Computed values

| Crystal | Symmetry | Theory | Result |
|---|---|---|---|
| Mn2Pd3Pt3 | Pmmm | r2SCAN | average Bader charge of Mn 1.06 e; average Bader charge of Pd -0.18 e; average Bader charge of Pt -0.53 e |
| Zn<sub>2</sub>CrO<sub>4</sub> | Imma | r2SCAN+U | saturation magnetic polarisation J<sub>s</sub> 0.32 T; DOS spin polarization at E<sub>F</sub> 100 % |